Computed values

| compound | space group | system | method | remark | hole effective mass mh* harmonically averaged over directions [mₑ] |
|---|---|---|---|---|---|
| C7H9NO2S | P1 | - | r²SCAN+D3(BJ) | doubtful | 4.089 |
| monoclinic benzene (C6H6) | - | +3% equibiaxial strain in (001) | mTASK | doubtful | 3.788 |